First-principles data

Task: estimate the r2SCAN+rVV10 result for one H2 molecule in Al2O3 in the amorphous state (guest at the saddle point in one glass model's migration bottleneck, inside a ring with 4 Al and 4 O members, centred 1.88 Å from the nearest atom before gas insertion, tightest contact H to O 1.99 Å) (remark: a learned potential made the glass).
Answer: rigid-host harmonic ω_max of the guest 4320 1/cm, 2nd highest harmonic frequency of the guest (host atoms fixed) 1220 1/cm, harmonic wavenumber ν̃ of the 3rd highest guest mode in a rigid glass matrix 1000 1/cm, 4th highest harmonic frequency of the guest (host atoms fixed) 820 1/cm and 5th highest harmonic frequency of the guest (host atoms fixed) 650 1/cm

Task: estimate the r2SCAN+rVV10 result for one NH3 molecule in hydrogenated amorphous silicon nitride (a-SiN:H, 20 at.% H, Si44N62H26 supercell) (at rest in the deepest energy well of a single cell, centered 2.24 Å from the closest atom of the undisturbed matrix, with a closest contact of 1.83 Å between N and Si) (remark: the glass is a bond-switching model; bonds of the glass change; for the intact gas, which may also react with the glass).
Answer: 7th highest harmonic frequency of the guest (host atoms fixed) 800 1/cm, 8th highest harmonic frequency of the guest (host atoms fixed) 760 1/cm, 9th highest harmonic frequency of the guest (host atoms fixed) 600 1/cm, 10th highest harmonic frequency of the guest (host atoms fixed) 290 1/cm, 11th highest harmonic frequency of the guest (host atoms fixed) 250 1/cm and 12th highest harmonic frequency of the guest (host atoms fixed) 190 1/cm

Task: estimate the r2SCAN+rVV10 result for one NH3 molecule in amorphous SiO2 of low density (at one cell's lowest site, centred 2.32 Å from the nearest atom of the undisturbed glass, closest contact H to O 1.94 Å, at rest) (remark: the glass is a bond-switching model).
Answer: 7th highest harmonic frequency of the guest (host atoms fixed) 790 1/cm, 8th highest harmonic frequency of the guest (host atoms fixed) 760 1/cm, 9th highest harmonic frequency of the guest (host atoms fixed) 370 1/cm, 10th highest harmonic frequency of the guest (host atoms fixed) 290 1/cm, 11th highest harmonic frequency of the guest (host atoms fixed) 250 1/cm and 12th highest harmonic frequency of the guest (host atoms fixed) 210 1/cm

Q: What does r2SCAN+rVV10 give for one Ne atom in phosphosilicate glass with one P to eight Si (modelled as Si32P4O74) (at one cell's bottleneck, in a ring of 6 Si and 6 O atoms, centred 2.25 Å from the nearest atom of the undisturbed glass, closest contact Ne to O 2.46 Å, at the transition state) (remark: the glass is a bond-switching model; the top is approximate, as no saddle converged)?
A: The rigid-host harmonic ω_max of the guest is 260 1/cm and the 2nd highest harmonic frequency of the guest (host atoms fixed) is 240 1/cm.

Q: What does r2SCAN+rVV10 give for one He atom in hydrogenated amorphous carbon (a-C:H) with 36% H (modelled as C96H54) (at one cell's bottleneck, in a ring of 21 C atoms, centred 1.48 Å from the nearest atom of the undisturbed glass, closest contact He to H 1.77 Å, at the transition state) (remark: the glass is a bond-switching model)?
A: The rigid-host harmonic ω_max of the guest is 540 1/cm and the 2nd highest harmonic frequency of the guest (host atoms fixed) is 210 1/cm.

Q: What does r2SCAN+rVV10 give for one H2O molecule in amorphous SiOCN with 11% H (modelled as Si40O40N18C10H14) (at one cell's lowest site, centred 2.18 Å from the nearest atom of the undisturbed glass, closest contact O to H 2.04 Å, at rest) (remark: the glass is a bond-switching model; for the intact gas, which may also react with the glass)?
A: The 7th highest harmonic frequency of the guest (host atoms fixed) is 140 1/cm, the 8th highest harmonic frequency of the guest (host atoms fixed) is 100 1/cm and the 9th highest harmonic frequency of the guest (host atoms fixed) is 70 1/cm.

Task: estimate the r2SCAN+rVV10 result for one Cl2 molecule in amorphous sp² network of BN (at rest in the deepest energy well of a single cell, centered 3.2 Å from the closest atom of the undisturbed matrix, with a closest contact of 2.85 Å between Cl and N) (remark: the glass is a bond-switching model; for the intact gas, which may also react with the glass).
Answer: rigid-host harmonic ω_max of the guest 420 1/cm, 2nd highest harmonic frequency of the guest (host atoms fixed) 140 1/cm, harmonic wavenumber ν̃ of the 3rd highest guest mode in a rigid glass matrix 130 1/cm, 4th highest harmonic frequency of the guest (host atoms fixed) 100 1/cm, 5th highest harmonic frequency of the guest (host atoms fixed) 70 1/cm and 6th highest harmonic frequency of the guest (host atoms fixed) 60 1/cm

Q: What does r2SCAN+rVV10 give for one Ar atom in hydrogenated amorphous silicon carbonitride (SiCN:H) with 21% H (modelled as Si46N32C26H28) (at one cell's lowest site, centred 2.54 Å from the nearest atom of the undisturbed glass, closest contact Ar to H 2.57 Å, at rest) (remark: the glass is a bond-switching model)?
A: The rigid-host harmonic ω_max of the guest is 80 1/cm, the 2nd highest harmonic frequency of the guest (host atoms fixed) is 60 1/cm and the harmonic wavenumber ν̃ of the 3rd highest guest mode in a rigid glass matrix is 30 1/cm.

Q: What does r2SCAN+rVV10 give for one Xe atom in Si30C10O55H30 model of organosilicate glass (SiCOH) with a methyl-to-silicon ratio of 1:3 (at rest in the deepest energy well of a single cell, centered 3.11 Å from the closest atom of the undisturbed matrix, with a closest contact of 3.24 Å between Xe and H) (remark: the glass is a bond-switching model)?
A: The rigid-host harmonic ω_max of the guest is 30 1/cm, the 2nd highest harmonic frequency of the guest (host atoms fixed) is 30 1/cm and the harmonic wavenumber ν̃ of the 3rd highest guest mode in a rigid glass matrix is 20 1/cm.

Task: estimate the r2SCAN+rVV10 result for one CH4 molecule in borophosphosilicate glass with three B and two P to 14 Si (modelled as Si28B6P4O75) (at one cell's bottleneck, in a ring of 5 Si, 2 B and 7 O atoms, centred 1.98 Å from the nearest atom of the undisturbed glass, closest contact H to O 2.03 Å, at the transition state) (remark: the glass is a bond-switching model; bonds of the glass change; counted from a lower form of the glass).
Answer: 7th highest harmonic frequency of the guest (host atoms fixed) 1370 1/cm, 8th highest harmonic frequency of the guest (host atoms fixed) 1360 1/cm, 9th highest harmonic frequency of the guest (host atoms fixed) 1320 1/cm, 10th highest harmonic frequency of the guest (host atoms fixed) 530 1/cm, 11th highest harmonic frequency of the guest (host atoms fixed) 450 1/cm and 12th highest harmonic frequency of the guest (host atoms fixed) 420 1/cm

Task: estimate the r2SCAN+rVV10 result for one Cl2 molecule in OSG network (SiCOH) of composition Si32C16O48H32 whose bridging units are 25% CH2 (at rest in the deepest energy well of a single cell, centered 3.21 Å from the closest atom of the undisturbed matrix, with a closest contact of 2.70 Å between Cl and O) (remark: the glass is a bond-switching model; for the intact gas, which may also react with the glass).
Answer: rigid-host harmonic ω_max of the guest 510 1/cm, 2nd highest harmonic frequency of the guest (host atoms fixed) 90 1/cm, harmonic wavenumber ν̃ of the 3rd highest guest mode in a rigid glass matrix 90 1/cm, 4th highest harmonic frequency of the guest (host atoms fixed) 70 1/cm, 5th highest harmonic frequency of the guest (host atoms fixed) 40 1/cm and 6th highest harmonic frequency of the guest (host atoms fixed) 30 1/cm

Task: estimate the r2SCAN+rVV10 result for one HF molecule in a-Si:H supercell of composition H12Si108 (hydrogen atomic fraction 10%) (static structure, most stable location in one simulation box, center-to-nearest-atom distance in undisturbed glass: 2.43 Å, shortest H···H contact: 1.60 Å) (remark: a learned potential made the glass; for the intact gas, which may also react with the glass).
Answer: rigid-host harmonic ω_max of the guest 3710 1/cm, 2nd highest harmonic frequency of the guest (host atoms fixed) 390 1/cm, harmonic wavenumber ν̃ of the 3rd highest guest mode in a rigid glass matrix 380 1/cm, 4th highest harmonic frequency of the guest (host atoms fixed) 120 1/cm, 5th highest harmonic frequency of the guest (host atoms fixed) 50 1/cm and 6th highest harmonic frequency of the guest (host atoms fixed) 40 1/cm

Q: What does r2SCAN+rVV10 give for one NH3 molecule in porous organosilicate glass (SiCOH) with two methyl groups to three Si (modelled as Si27C18O45H54) (at one cell's bottleneck, centred 2.69 Å from the nearest atom of the undisturbed glass, closest contact H to O 2.36 Å, at the transition state) (remark: the glass is a bond-switching model; the top is approximate, as no saddle converged)?
A: The 7th highest harmonic frequency of the guest (host atoms fixed) is 260 1/cm, the 8th highest harmonic frequency of the guest (host atoms fixed) is 150 1/cm, the 9th highest harmonic frequency of the guest (host atoms fixed) is 110 1/cm and the 10th highest harmonic frequency of the guest (host atoms fixed) is 90 1/cm.

Q: What does r2SCAN+rVV10 give for one Kr atom in AlN in the amorphous state (at rest in the deepest energy well of a single cell, centered 2.5 Å from the closest atom of the undisturbed matrix, with a closest contact of 2.61 Å between Kr and Al) (remark: a learned potential made the glass)?
A: The rigid-host harmonic ω_max of the guest is 200 1/cm, the 2nd highest harmonic frequency of the guest (host atoms fixed) is 160 1/cm and the harmonic wavenumber ν̃ of the 3rd highest guest mode in a rigid glass matrix is 130 1/cm.

Task: estimate the r2SCAN+rVV10 result for one N2 molecule in amorphous Si2N2O (at one cell's lowest site, centred 2.48 Å from the nearest atom of the undisturbed glass, closest contact N to O 2.48 Å, at rest) (remark: a learned potential made the glass; for the intact gas, which may also react with the glass).
Answer: rigid-host harmonic ω_max of the guest 2490 1/cm, 2nd highest harmonic frequency of the guest (host atoms fixed) 270 1/cm, harmonic wavenumber ν̃ of the 3rd highest guest mode in a rigid glass matrix 230 1/cm, 4th highest harmonic frequency of the guest (host atoms fixed) 210 1/cm, 5th highest harmonic frequency of the guest (host atoms fixed) 170 1/cm and 6th highest harmonic frequency of the guest (host atoms fixed) 140 1/cm

Q: What does r2SCAN+rVV10 give for one NH3 molecule in hydrogenated a-SiC containing 42 atom % H (Si40C44H60 supercell) (static structure, most stable location in one simulation box, center-to-nearest-atom distance in undisturbed glass: 2.15 Å, shortest H···H contact: 1.98 Å) (remark: the glass is a bond-switching model)?
A: The 7th highest harmonic frequency of the guest (host atoms fixed) is 450 1/cm, the 8th highest harmonic frequency of the guest (host atoms fixed) is 440 1/cm, the 9th highest harmonic frequency of the guest (host atoms fixed) is 260 1/cm, the 10th highest harmonic frequency of the guest (host atoms fixed) is 190 1/cm, the 11th highest harmonic frequency of the guest (host atoms fixed) is 170 1/cm and the 12th highest harmonic frequency of the guest (host atoms fixed) is 170 1/cm.

Q: What does r2SCAN+rVV10 give for one CH4 molecule in organosilicate glass (SiCOH) with one methyl group to each Si (modelled as Si22C22O33H66) (at one cell's bottleneck, centred 2.01 Å from the nearest atom of the undisturbed glass, closest contact H to H 2.11 Å, at the transition state) (remark: the glass is a bond-switching model; what the saddle joins is unconfirmed; a lower path may be missing; the top is approximate, as no saddle converged)?
A: The 7th highest harmonic frequency of the guest (host atoms fixed) is 1330 1/cm, the 8th highest harmonic frequency of the guest (host atoms fixed) is 1320 1/cm, the 9th highest harmonic frequency of the guest (host atoms fixed) is 1310 1/cm, the 10th highest harmonic frequency of the guest (host atoms fixed) is 310 1/cm, the 11th highest harmonic frequency of the guest (host atoms fixed) is 180 1/cm and the 12th highest harmonic frequency of the guest (host atoms fixed) is 170 1/cm.

Task: estimate the r2SCAN+rVV10 result for one CO2 molecule in amorphous Si36O75H6 cell representing SiO2 with one OH per six silicon atoms (saddle point at a single cell's diffusion bottleneck, whose center is 0.7 Å from the closest atom of the guest-free glass, closest contact d(O–H) = 1.97 Å) (remark: the glass is a bond-switching model; a lower path may be missing).
Answer: 7th highest harmonic frequency of the guest (host atoms fixed) 120 1/cm and 8th highest harmonic frequency of the guest (host atoms fixed) 70 1/cm

Q: What does r2SCAN+rVV10 give for one Kr atom in amorphous SiBCN (hydrogen content 8 at.%, cell composition Si28B24N54C8H10) (at rest in the deepest energy well of a single cell, centered 2.92 Å from the closest atom of the undisturbed matrix, with a closest contact of 2.93 Å between Kr and H) (remark: the glass is a bond-switching model)?
A: The rigid-host harmonic ω_max of the guest is 30 1/cm and the 2nd highest harmonic frequency of the guest (host atoms fixed) is 30 1/cm.

Q: What does r2SCAN+rVV10 give for one Ar atom in Si4O5N2 in the amorphous state (TS geometry, bottleneck site of one supercell, within a ring formed by 7 Si, 3 N and 4 O atoms, centred 2.16 Å from the closest atom of the undistorted network, shortest contact Ar···O = 2.50 Å) (remark: a learned potential made the glass)?
A: The rigid-host harmonic ω_max of the guest is 320 1/cm and the 2nd highest harmonic frequency of the guest (host atoms fixed) is 200 1/cm.

Q: What does r2SCAN+rVV10 give for one CH4 molecule in silicon oxycarbide (amorphous, 9 at% C, 0 at% H, model formula Si42C10O64) (guest at the saddle point in one glass model's migration bottleneck, inside a ring with 7 Si and 7 O members, centred 2.31 Å from the nearest atom before gas insertion, tightest contact H to O 2.12 Å) (remark: the glass is a bond-switching model)?
A: The rigid-host harmonic ω_max of the guest is 3360 1/cm, the 2nd highest harmonic frequency of the guest (host atoms fixed) is 3270 1/cm, the harmonic wavenumber ν̃ of the 3rd highest guest mode in a rigid glass matrix is 3200 1/cm, the 4th highest harmonic frequency of the guest (host atoms fixed) is 3080 1/cm, the 5th highest harmonic frequency of the guest (host atoms fixed) is 1590 1/cm and the 6th highest harmonic frequency of the guest (host atoms fixed) is 1560 1/cm.

Q: What does r2SCAN+rVV10 give for one H2 molecule in Si3N4 in the amorphous state (at rest in the deepest energy well of a single cell, centered 2.47 Å from the closest atom of the undisturbed matrix, with a closest contact of 2.44 Å between H and Si) (remark: a learned potential made the glass; for the intact gas, which may also react with the glass)?
A: The rigid-host harmonic ω_max of the guest is 4280 1/cm, the 2nd highest harmonic frequency of the guest (host atoms fixed) is 590 1/cm, the harmonic wavenumber ν̃ of the 3rd highest guest mode in a rigid glass matrix is 540 1/cm, the 4th highest harmonic frequency of the guest (host atoms fixed) is 520 1/cm, the 5th highest harmonic frequency of the guest (host atoms fixed) is 240 1/cm and the 6th highest harmonic frequency of the guest (host atoms fixed) is 180 1/cm.

Q: What does r2SCAN+rVV10 give for one H2 molecule in HfSiO4 in the amorphous state (at rest in the deepest energy well of a single cell, centered 3.12 Å from the closest atom of the undisturbed matrix, with a closest contact of 2.76 Å between H and O) (remark: a learned potential made the glass)?
A: The rigid-host harmonic ω_max of the guest is 4320 1/cm, the 2nd highest harmonic frequency of the guest (host atoms fixed) is 340 1/cm, the harmonic wavenumber ν̃ of the 3rd highest guest mode in a rigid glass matrix is 220 1/cm and the 4th highest harmonic frequency of the guest (host atoms fixed) is 140 1/cm.

Task: estimate the r2SCAN+rVV10 result for one He atom in amorphous Si36F8O68 representing fluorosilicate glass (SiOF) with 7 at.% F (at rest in the deepest energy well of a single cell, centered 3.17 Å from the closest atom of the undisturbed matrix, with a closest contact of 3.18 Å between He and O) (remark: the glass is a bond-switching model).
Answer: rigid-host harmonic ω_max of the guest 70 1/cm

Q: What does r2SCAN+rVV10 give for one H2O molecule in Al3O3N in the amorphous state (at rest in the deepest energy well of a single cell, centered 1.88 Å from the closest atom of the undisturbed matrix, with a closest contact of 1.77 Å between H and O) (remark: a learned potential made the glass; bonds of the glass change; for the intact gas, which may also react with the glass)?
A: The 7th highest harmonic frequency of the guest (host atoms fixed) is 470 1/cm, the 8th highest harmonic frequency of the guest (host atoms fixed) is 300 1/cm and the 9th highest harmonic frequency of the guest (host atoms fixed) is 250 1/cm.

Q: What does r2SCAN+rVV10 give for one H2 molecule in amorphous Ta2O5 (at one cell's lowest site, centred 2.4 Å from the nearest atom of the undisturbed glass, closest contact H to O 2.21 Å, at rest) (remark: a learned potential made the glass)?
A: The rigid-host harmonic ω_max of the guest is 4400 1/cm, the 2nd highest harmonic frequency of the guest (host atoms fixed) is 550 1/cm, the harmonic wavenumber ν̃ of the 3rd highest guest mode in a rigid glass matrix is 400 1/cm, the 4th highest harmonic frequency of the guest (host atoms fixed) is 380 1/cm, the 5th highest harmonic frequency of the guest (host atoms fixed) is 310 1/cm and the 6th highest harmonic frequency of the guest (host atoms fixed) is 220 1/cm.

Task: estimate the r2SCAN+rVV10 result for one CH4 molecule in hydrogenated amorphous silicon carbon nitride (SiCN:H) with 39 at.% H (model composition Si36N22C28H54) (static structure, most stable location in one simulation box, center-to-nearest-atom distance in undisturbed glass: 2.17 Å, shortest H···H contact: 2.11 Å) (remark: the glass is a bond-switching model).
Answer: 7th highest harmonic frequency of the guest (host atoms fixed) 1320 1/cm, 8th highest harmonic frequency of the guest (host atoms fixed) 1310 1/cm, 9th highest harmonic frequency of the guest (host atoms fixed) 1310 1/cm, 10th highest harmonic frequency of the guest (host atoms fixed) 300 1/cm, 11th highest harmonic frequency of the guest (host atoms fixed) 220 1/cm and 12th highest harmonic frequency of the guest (host atoms fixed) 190 1/cm